r2SCAN-D4//ωB97X-D3(BJ) gives the gas-phase ion-pair formation e⁻ + MoMeF2 → MoF2⁻ + CH3⁺ + e⁻ (remark: not checked against measurements; a ground state's spin is unsure) a reaction threshold energy from thermochemistry at 0 K of 11.33 eV.

B2GP-PLYP-D3(BJ)//ωB97X-D3(BJ) gives the gas-phase dissociative ionization e⁻ + W(iPr)Cl5 → WCl5⁺ + iPr + 2 e⁻ (remark: not checked against measurements) a reaction threshold energy from thermochemistry at 0 K of 9.43 eV.

r2SCAN-D4//ωB97X-D3(BJ) predicts that the reaction PF4(g) + e⁻ → PF3⁺(g) + F(g) + 2e⁻ (remark: not checked against measurements) has a reaction threshold energy from thermochemistry at 0 K of 13.74 eV.

B2GP-PLYP-D3(BJ)//ωB97X-D3(BJ) predicts that the gas-phase ion-pair formation e⁻ + MoCl(NCMe)2 → Mo(NCMe)2⁺ + Cl⁻ + e⁻ (NCMe: acetonitrile) (remark: not checked against measurements) has a reaction threshold energy from thermochemistry at 0 K of 4.78 eV.

B2GP-PLYP-D3(BJ)//ωB97X-D3(BJ) gives the ionizing electron–InCl2(PH3) collision producing InCl2 + PH3⁺ + 2e in the gas phase (remark: not checked against measurements) a reaction threshold energy from thermochemistry at 0 K of 10.17 eV.

PBE0-D3(BJ)//ωB97X-D3(BJ) predicts that the gas-phase dissociative ionization e⁻ + PCl2(NHtBu) → PCl(NHtBu) + Cl⁺ + 2 e⁻ (remark: not checked against measurements) has a reaction threshold energy from thermochemistry at 0 K of 16.42 eV.

B2GP-PLYP-D3(BJ)//ωB97X-D3(BJ) predicts that the gas-phase dissociative electron attachment e⁻ + SiF2(NEt2) → SiF2 + NEt2⁻ (remark: not checked against measurements) has a reaction threshold energy from thermochemistry at 0 K of 1.41 eV.

r2SCAN-D4//ωB97X-D3(BJ) predicts that the gas-phase ion-pair formation e⁻ + ZnO → Zn⁺ + O⁻ + e⁻ (remark: not checked against measurements; the neutral has a lower form) has a reaction threshold energy from thermochemistry at 0 K of 9.40 eV.

r2SCAN-D4//ωB97X-D3(BJ) gives the gas-phase ion-pair formation e⁻ + AlMe(dmae) → Al(dmae)⁺ + CH3⁻ + e⁻ (dmae: 2-dimethylaminoethoxo) (remark: not checked against measurements) a reaction threshold energy from thermochemistry at 0 K of 8.58 eV.

B2GP-PLYP-D3(BJ)//ωB97X-D3(BJ) gives the gas-phase dissociative ionization e⁻ + Al(vinyl)2 → Al(vinyl) + C2H3⁺ + 2 e⁻ (remark: not checked against measurements) a reaction threshold energy from thermochemistry at 0 K of 10.86 eV.

CCSD(T)//ωB97X-D3(BJ) predicts that the gas-phase dissociative electron attachment e⁻ + Zr(NMe2)(OH) → Zr(NMe2) + OH⁻ (remark: not checked against measurements; a ground state's spin is unsure) has a reaction threshold energy from thermochemistry at 0 K of 3.62 eV.

PBE0-D3(BJ)//ωB97X-D3(BJ) gives the fragmentation of gaseous B(OH) into B⁻ and OH upon electron attachment (remark: not checked against measurements) a reaction threshold energy from thermochemistry at 0 K of 6.20 eV.

B2GP-PLYP-D3(BJ)//ωB97X-D3(BJ) predicts that the gas-phase dissociative ionization e⁻ + Ni(OAc) → Ni + OAc⁺ (rearranged) + 2 e⁻ (remark: not checked against measurements) has a reaction threshold energy from thermochemistry at 0 K of 11.59 eV.

r2SCAN-D4//ωB97X-D3(BJ) predicts that the Cl-loss channel forming CHBr⁻ in DEA to gaseous CHClBr (remark: not checked against measurements) has a reaction threshold energy from thermochemistry at 0 K of 2.27 eV.

r2SCAN-D4//ωB97X-D3(BJ) gives the gas-phase ion-pair formation e⁻ + PFCl2 → PCl2⁺ + F⁻ + e⁻ (remark: not checked against measurements) a reaction threshold energy from thermochemistry at 0 K of 10.31 eV.

ωB97M-V//ωB97X-D3(BJ) predicts that the gas-phase dissociative electron attachment e⁻ + MoO2(OMe)2 → MoO2(OMe)⁻ + OCH3 (remark: not checked against measurements) has a reaction threshold energy from thermochemistry at 0 K of 2.11 eV.

B2GP-PLYP-D3(BJ)//ωB97X-D3(BJ) gives the gas-phase dissociative ionization e⁻ + Mo(MeCp)(CO)2 → Mo(MeCp)(CO) + CO⁺ + 2 e⁻ (remark: not checked against measurements; a ground state's spin is unsure; spin-contaminated) a reaction threshold energy from thermochemistry at 0 K of 16.24 eV.

r2SCAN-D4//ωB97X-D3(BJ) predicts that the gas-phase dissociative ionization e⁻ + SiI(NMe2) → SiI + NMe2⁺ + 2 e⁻ (remark: not checked against measurements; a ground state's spin is unsure; the ion is taken intact, though it has a lower isomer) has a reaction threshold energy from thermochemistry at 0 K of 12.27 eV.

B2GP-PLYP-D3(BJ)//ωB97X-D3(BJ) predicts that the gas-phase ion-pair formation e⁻ + MeSO3H → CH2SO2OH⁺ (as loosely held pieces) + H⁻ + e⁻ (parent molecule: methanesulfonic acid) (remark: not checked against measurements; DFT may falsely share the charge between the ion's pieces) has a reaction threshold energy from thermochemistry at 0 K of 10.54 eV.

r2SCAN-D4//ωB97X-D3(BJ) gives the gas-phase dissociative ionization e⁻ + AlH(OMe)2 → AlH(OMe)⁺ + OCH3 + 2 e⁻ (remark: not checked against measurements) a reaction threshold energy from thermochemistry at 0 K of 11.61 eV.

B2GP-PLYP-D3(BJ)//ωB97X-D3(BJ) predicts that the gas-phase dissociative electron attachment e⁻ + SiH2(NEt2)2 → SiH2(NEt2)⁻ + NEt2 (remark: not checked against measurements) has a reaction threshold energy from thermochemistry at 0 K of 2.96 eV.

PBE0-D3(BJ)//ωB97X-D3(BJ) gives the gas-phase dissociative electron attachment e⁻ + ZrBr → Zr + Br⁻ (remark: not checked against measurements; a ground state's spin is unsure; an atom's spin-orbit lowering may be too small) a reaction threshold energy from thermochemistry at 0 K of 1.12 eV.

B2GP-PLYP-D3(BJ)//ωB97X-D3(BJ) gives the gas-phase dissociative ionization e⁻ + SiH2Et2 → SiH2Et⁺ + C2H5 + 2 e⁻ (remark: not checked against measurements) a reaction threshold energy from thermochemistry at 0 K of 10.61 eV.

B2GP-PLYP-D3(BJ)//ωB97X-D3(BJ) gives the gas-phase ion-pair formation e⁻ + Ni(MeCp)H → NiH⁺ + MeCp⁻ + e⁻ (remark: not checked against measurements) a reaction threshold energy from thermochemistry at 0 K of 9.56 eV.

ωB97M-V//ωB97X-D3(BJ) predicts that dissociative ionization of gaseous P(O)H into PH + O⁺ + 2 e⁻ by electron impact (remark: not checked against measurements; unsure, as CCSD(T) disagrees) has a reaction threshold energy from thermochemistry at 0 K of 19.72 eV.

B2GP-PLYP-D3(BJ)//ωB97X-D3(BJ) predicts that the gas-phase dissociative electron attachment e⁻ + Pt(MeCp) → Pt + MeCp⁻ (remark: not checked against measurements; a ground state's spin is unsure) has a reaction threshold energy from thermochemistry at 0 K of 1.13 eV.

CCSD(T)//ωB97X-D3(BJ) predicts that dissociative electron attachment to gas-phase GeH2(THF) yielding H⁻ and GeH(THF) (thf: tetrahydrofuran) (remark: not checked against measurements) has a reaction threshold energy from thermochemistry at 0 K of 2.31 eV.

B2GP-PLYP-D3(BJ)//ωB97X-D3(BJ) predicts that the gas-phase ion-pair formation e⁻ + tBuCOOH → (CH3)3CCO⁺ + OH⁻ + e⁻ (parent molecule: pivalic acid) (remark: not checked against measurements) has a reaction threshold energy from thermochemistry at 0 K of 9.18 eV.

ωB97M-V//ωB97X-D3(BJ) predicts that the gas-phase ion-pair formation e⁻ + WCl4Br → WCl3Br⁺ + Cl⁻ + e⁻ (remark: not checked against measurements) has a reaction threshold energy from thermochemistry at 0 K of 7.22 eV.

B2GP-PLYP-D3(BJ)//ωB97X-D3(BJ) predicts that the gas-phase dissociative ionization e⁻ + InMe2(iPr) → InMe(iPr) + CH3⁺ + 2 e⁻ (remark: not checked against measurements) has a reaction threshold energy from thermochemistry at 0 K of 12.36 eV.

B2GP-PLYP-D3(BJ)//ωB97X-D3(BJ) predicts that the reaction TeOF3(g) + e⁻ → TeF3⁺(g) + O(g) + 2e⁻ (remark: not checked against measurements) has a reaction threshold energy from thermochemistry at 0 K of 11.29 eV.

ωB97M-V//ωB97X-D3(BJ) predicts that the gas-phase dissociative ionization e⁻ + ZrF4(NHMe2) → ZrF4 + HNMe2⁺ + 2 e⁻ (remark: not checked against measurements) has a reaction threshold energy from thermochemistry at 0 K of 9.33 eV.